First-principles data

compound	symmetry	functional	electron density of states mass [m_e]	effective density of conduction states at 300 K [per cm³]	distance to the next conduction band [eV]	hole mass [m_e]	hole density of states mass [m_e]	effective density of valence states at 300 K [per cm³]
BiCo2GaS6	P21/m	DFT (r2SCAN)	3.0	1.3e+20	0.08	0.79	0.76	1.7e+19
K3Sc3SnS8	R-3m, no. 166	DFT (r2SCAN)	0.50	8.9e+18	1.45	0.88	2.0	7.1e+19